DFT results

formula, space group, system, experiment, functional, remark, result
La2Sn, P63/mmc, -, -, DFT (PBE), -, electronic density of states near the Fermi level (within about 0.2 eV) 1.753 states/eV per atom
GaAl2BAs4, Cm, "neutral missing aluminum atom (site 2 of 2), cell size N_atoms = 32", -, DFT (r2SCAN), doubtful, total spin moment per cell 1 μB
MgZnO2, Amm2, "gallium-for-zinc substitution (site 3 of 3), site fraction 1/6", -, PET-OMat-S (machine-learned potential), -, energy of substitution 1.03 eV
InGaTe2, P63mc, "ultrathin sheet, 2-layer slab", -, PBE+D4, doubtful, conduction band minimum below the vacuum level 4.07 eV
WMo2Si6, C222, "(001) surface, 13.2 Å film", -, DFT (r2SCAN), -, workfunction 4.14 eV
Ga2Al3Sb5, Cm, "neutral missing antimony atom (site 2 of 5), 30-site supercell, all Δμ = 0 relative to the elemental phases", -, PET-OMAD-S+D3(BJ) (machine-learned potential), -, formation energy 3.10 eV
Al2SbBi, P-4m2, "neutral Al-on-Bi antisite, 32-atom cell, from the pure elements", -, DFT-LDA, doubtful, formation energy 1.66 eV
Al4Se3S, P3m1, "neutral Se vacancy (site 3 of 3), 32-atom cell, from the pure elements", -, PBE+D3, -, formation energy 3.37 eV
Na2Bi2S3Te, Cm, -, -, DFT (PBE), -, lowest optical phonon frequency at Γ (imaginary shown as negative) 36.98 1/cm
cadmium(II) selenide, P63/mmc, -, "CdSe (cadmoselite, wurtzite type, P63mc): density 5.66 g/cm³ (X-ray density)", DFT (PBE), -, lattice parameter a 4.064 Å; lattice parameter c 6.697 Å; density 6.637 g/cc; average nearest-neighbor distance 2.882 Å; shortest nearest-neighbor distance 2.882 Å
Rb4GaVF12, P-3m1, "neutral interstitial oxygen, cell size N_atoms = 36", -, DFT (PBEsol), -, maximum displacement of a host atom from its unrelaxed position 0.834 Å
Pb2SnS2Se(010) surface, Cm, 6.4 Å thick layer, -, DFT (PBE), -, conduction band minimum below the vacuum level 3.85 eV
TiMoSi2(010) surface, P21/m, 7.9 Å thick layer, -, DFT-LDA, -, average nearest-neighbor distance 2.446 Å; distance between the top and bottom atomic planes of the slab 6.150 Å; shortest nearest-neighbor distance 2.370 Å
TiSnSi2O8, Pm, -, -, PBE+U, -, atomic volume 9.9 Å^3/atom
Ru8Ge2BP, I4mm, -, -, DFT (PBEsol), -, electronic density of states near the Fermi level (within about 0.4 eV) 0.868 states/eV per atom
zinc-blende mercuric telluride(110) surface, -, 11.6 Å thick layer, HgTe (F-43m): electron affinity 5.5 eV, DFT (PBEsol), -, conduction band minimum below the vacuum level 4.45 eV
MgAg2(001) surface, Cmcm, 9.5 Å thick layer, -, EAM (force field), -, surface energy per unit area 0.72 J m-2
Si3CGe2, Cm, "nitrogen-for-carbon substitution (site 1 of 2), site fraction 1/6", -, r²SCAN+D3(BJ)-ATM, doubtful: it includes the strain energy of another functional's geometry, energy of substitution -1.14 eV
Au4In7Sb, Amm2, "neutral gold on the indium site (site 3 of 5), 24-site supercell, all Δμ = 0 relative to the elemental phases", -, LAK, doubtful: it includes the strain energy of another functional's geometry, formation energy 0.05 eV
ZnSnPAs, R3m, -, -, DFT (PBE), -, E_form -0.14 eV/atom
Sc6AlInN8, P2/m, -, -, PET-OMat-S (machine-learned potential), -, B_0 193 GPa
Sn2Si3CGe4(010) surface, Cm, 5.8 Å thick layer, -, DFT (PBE), -, calculated band gap 0.00 eV
BST 50/50, Cm, "calcium-for-barium substitution, site fraction 1/4", -, PET-OMat-S+D3(BJ) (machine-learned potential), -, energy of substitution 0.06 eV
Ge3Si, R3m, "aluminum-for-silicon substitution, site fraction 1/7", -, DFT-LDA, doubtful, energy of substitution 0.38 eV